Crystal & Space group & Functional & Elastic Debye temperature [K] \\
\hline
Y2SeSTe & Imm2 & HSE12 & 244.4 \\